Calculated properties

At the PBE+D3(BJ) level, InGaSeTe in Cm shows an electron effective mass of 0.10 m_e.
According to GGA-PBEsol, a Pb substitutional on Ir (Pb_Ir) in Mn3IrN in Pm-3m, no. 221 (25% Pb) (remark: doubtful) has a density of states within about 0.4 eV of the Fermi level of 1.158 states/eV per atom.